Simulation summary

Within DFT (r2SCAN), HfFeGe2 (space group Pbam) is found to have a mean Bader atomic volume of hafnium of 14.0 Å^3, a mean Bader atomic volume of iron of 12.0 Å^3 and a mean Bader atomic volume of germanium of 18.0 Å^3. Within DFT (r2SCAN), CaAu6Bi2 (space group #156) is found to have a mean Bader atomic volume of calcium of 13.8 Å^3, a mean Bader atomic volume of gold of 21.2 Å^3 and a mean Bader atomic volume of bismuth of 25.8 Å^3. Within DFT (r2SCAN), ordered Ba0.5Sr0.5Sn3 (space group #166) is found to have a mean Bader atomic volume of barium of 27.4 Å^3, a mean Bader atomic volume of strontium of 20.8 Å^3 and a mean Bader atomic volume of tin of 33.0 Å^3. MnCu4Au5 (space group #123) was studied in DFT (r2SCAN), where its mean Bader atomic volume of manganese equals 10.8 Å^3, its mean Bader atomic volume of copper equals 10.9 Å^3 and its mean Bader atomic volume of gold equals 18.9 Å^3. Within r2SCAN+rVV10, Sn4SbSe3 (space group #139) is found to have a mean Bader atomic volume of tin of 24.0 Å^3, a mean Bader atomic volume of antimony of 31.9 Å^3 and a mean Bader atomic volume of selenium of 29.9 Å^3. Tl2Cr3S6 (space group #12) was studied in DFT (r2SCAN), where its mean Bader atomic volume of thallium equals 27.6 Å^3, its mean Bader atomic volume of chromium equals 9.7 Å^3 and its mean Bader atomic volume of sulfur equals 24.4 Å^3. Within r2SCAN+rVV10, AuScSnTe3 (space group #11) is found to have a mean Bader atomic volume of gold of 23.9 Å^3, a mean Bader atomic volume of scandium of 11.7 Å^3, a mean Bader atomic volume of tin of 25.4 Å^3 and a mean Bader atomic volume of tellurium of 35.3 Å^3. Within DFT (r2SCAN), Sc3Pd2Al9 (space group #71) is found to have a mean Bader atomic volume of scandium of 12.2 Å^3, a mean Bader atomic volume of palladium of 27.4 Å^3 and a mean Bader atomic volume of aluminum of 16.6 Å^3. Sn(NH2)2F2 (space group #12) was studied in r2SCAN+rVV10, where its mean Bader atomic volume of tin equals 10.6 Å^3, its mean Bader atomic volume of nitrogen equals 14.8 Å^3, its mean Bader atomic volume of hydrogen equals 2.9 Å^3 and its mean Bader atomic volume of fluorine equals 15.4 Å^3. C14H15BrO3 (space group #4) was studied in r2SCAN+rVV10, where its mean Bader atomic volume of carbon equals 9.0 Å^3, its mean Bader atomic volume of hydrogen equals 6.5 Å^3, its mean Bader atomic volume of oxygen equals 16.9 Å^3 and its mean Bader atomic volume of bromine equals 35.3 Å^3. Within DFT (r2SCAN), La2YRh4Ge3 (space group #115) is found to have a mean Bader atomic volume of lanthanum of 21.5 Å^3, a mean Bader atomic volume of yttrium of 14.9 Å^3, a mean Bader atomic volume of rhodium of 21.3 Å^3 and a mean Bader atomic volume of germanium of 18.3 Å^3. YSc3Ni2 (space group #26) was studied in DFT (r2SCAN), where its mean Bader atomic volume of yttrium equals 18.0 Å^3, its mean Bader atomic volume of scandium equals 14.5 Å^3 and its mean Bader atomic volume of nickel equals 30.9 Å^3. Within DFT (r2SCAN), Zr2Ti3Bi2 (space group #12) is found to have a mean Bader atomic volume of zirconium of 20.2 Å^3, a mean Bader atomic volume of titanium of 15.8 Å^3 and a mean Bader atomic volume of bismuth of 32.4 Å^3. KLiIn2I8 (space group #147) was studied in r2SCAN+rVV10, where its mean Bader atomic volume of potassium equals 28.8 Å^3, its mean Bader atomic volume of lithium equals 4.1 Å^3, its mean Bader atomic volume of indium equals 21.7 Å^3 and its mean Bader atomic volume of iodine equals 51.5 Å^3. La8CuAl2 (space group C2/m) was studied in DFT (r2SCAN), where its mean Bader atomic volume of lanthanum equals 30.1 Å^3, its mean Bader atomic volume of copper equals 28.4 Å^3 and its mean Bader atomic volume of aluminum equals 34.7 Å^3. Within DFT (r2SCAN), RhPt12Sn3 (space group #123) is found to have a mean Bader atomic volume of rhodium of 13.7 Å^3, a mean Bader atomic volume of platinum of 16.8 Å^3 and a mean Bader atomic volume of tin of 13.5 Å^3.